DFT-HSE06 predicts that a Te<sub>Se</sub><sup>0</sup> center (site 2 of 4) in TaMo<sub>3</sub>Se<sub>4</sub>Te<sub>4</sub> [P1] (24-atom supercell, elemental reference states) (remark: doubtful: it includes the strain energy of another functional's geometry) has a ΔE<sub>f</sub> of 0.70 eV.
r2SCAN+SOC gives a B<sub>C</sub> center (site 1 of 4) in Hf<sub>7</sub>TiC<sub>8</sub> [P4/mmm] (site fraction 1/16) a DOS near E<sub>F</sub> (about ±0.4 eV) of 0.153 states/eV per atom.
r2SCAN+D3(BJ)-ATM gives a neutral native vanadium interstitial in SrHfV<sub>2</sub>O<sub>8</sub> [P-3m1] (36-atom supercell, elemental reference states) a ΔE<sub>f</sub> of 1.03 eV.
DFT (LDA) gives Hg6ZnCd5Se4Te8 [Fmm2] (remark: doubtful: it includes the strain energy of another functional's geometry) a ΔH<sub>mix</sub> relative to Hg<sub>3</sub>Zn<sub>3</sub>Se<sub>2</sub>Te<sub>4</sub> (Pmm2) and Hg<sub>3</sub>Cd<sub>3</sub>Se<sub>2</sub>Te<sub>4</sub> (Pmm2) of -0.070 meV atom⁻¹.
BEEF-vdW gives a neutral Ca-on-Au antisite in CaAuAl [Pnma] (24-atom cell, from the pure elements) (remark: doubtful: it includes the strain energy of another functional's geometry) a ΔE<sub>f</sub> of 3.60 eV.
DFT-r2SCAN predicts that Ti5Ru [P63/mmc] has a cell volume per atom of 16.7 Å^3/atom.
r2SCAN+rVV10+SOC gives a Cl<sub>P</sub> center in SrGaP [Pnma] (site fraction 1/8) (remark: doubtful: it includes the strain energy of another functional's geometry) a substitutional energy of -0.67 eV.
SevenNet-0+D3(BJ) (machine-learned potential) predicts that Ba<sub>4</sub>AgAuO<sub>4</sub>F<sub>2</sub> [C2/m] has a v<sub>t</sub> (polycrystal) of 1.237 km/s and a Debye temperature from elastic wave velocities of 146.4 K.
OFR2 predicts that a V<sub>Ba</sub><sup>0</sup> center in BaTiH<sub>4</sub> [R-3m] (42-atom supercell) (remark: doubtful: the cells may differ in a second way, such as a distortion that only some of them made, so their differences needn't come from the stated change) has a DOS near E<sub>F</sub> (about ±0.4 eV) of 0.122 states/eV per atom.
DFT-PBEsol predicts that the (100) surface of CsBr<sub>2</sub> [I4/mmm] (12.2-Å-thick slab) has a surface energy σ of 0.22 J/m².
PBEsol+DMFT predicts that the (100) surface of MnIr<sub>2</sub>Co [I-4m2] (7.3-Å-thick slab) has a largest long-lived d-shell local moment in the paramagnetic state of 3.727 Bohr magnetons and an instantaneous d-shell moment (maximum over sites) of 3.855 Bohr magnetons.
DFT-PBEsol gives a Ta<sub>Mo</sub><sup>0</sup> center (site 1 of 3) in Ta<sub>3</sub>Mo<sub>3</sub>C<sub>4</sub> [P4mm] (40-atom supercell) a DOS near E<sub>F</sub> (about ±0.4 eV) of 0.474 states/eV per atom.
DFT-r2SCAN predicts that a (110) film of MgGeO3 (about 8 Å thick, with S for the outermost O) has an EA of 5.10 eV.
DFT-PBEsol predicts that a V<sub>Rh</sub><sup>0</sup> center in CaRh<sub>4</sub>P<sub>3</sub> [P4/mmm] (32-atom supercell, elemental reference states) has a ΔE<sub>f</sub> of 1.83 eV.
r2SCAN+D4 predicts that the (100) surface of MgZn<sub>4</sub>Se<sub>4</sub>Te [Imm2] (8.2-Å-thick slab) has a VBM depth below vacuum of 5.69 eV.
DFT-HSE06 predicts that the (110) surface of SnGe<sub>3</sub> [I-42d] (4.2 Å slab, dangling bonds saturated with H) has a calculated smallest valence-to-conduction band gap at the same k-point of 2.608 eV.
DFT-r2SCAN gives an As<sub>Ir</sub> center in pyrite-type iridium oxide (site fraction 1/16) a DOS near E<sub>F</sub> (about ±0.4 eV) of 0.547 states/eV per atom.
DFT-PBEsol predicts that a Gd<sub>Ba</sub> center (site 2 of 2) in Ba<sub>3</sub>Zr<sub>2</sub>TiO<sub>9</sub> [P-3m1] (site fraction 1/9) (remark: doubtful: a label or description may not fit the structure that was computed) has an average nearest-neighbor distance at the 12-coordinate dopant site of 2.837 angstrom.
PET-OMat-S (machine-learned potential) gives a Si<sub>Al</sub><sup>0</sup> center in Fe<sub>5</sub>Al<sub>2</sub>Si [Fmmm] (32-atom supercell, elemental reference states) a ΔE<sub>f</sub> of -0.41 eV.
DFT-r2SCAN predicts that the (010) surface of yttrium zirconate (Y<sub>2</sub>Zr<sub>2</sub>O<sub>7</sub>) [C2/m] (4.7-Å-thick slab) has a calculated smallest valence-to-conduction band gap at the same k-point of 3.846 eV.
DFT-PBEsol gives a thin (11-20)-oriented layer of BaAlSnH (thickness ≈ 11 Å, indices referred to the ordered cell, I substituted for the outermost H) a calculated smallest valence-to-conduction band gap at the same k-point of 0.501 eV.
DFT-r2SCAN gives the (100) surface of MgSn2 [C2/m] (9.5 Å film) a DOS near E<sub>F</sub> (about ±0.2 eV) of 0.431 states/eV per atom.
DFT-HSE06 predicts that TaRhGe [Pnma] has a DOS near E<sub>F</sub> (about ±0.4 eV) of 0.214 states/eV per atom.
DFT-r2SCAN predicts that RbSrSb [P4/nmm] has a cell volume per atom of 46.2 Å^3/atom.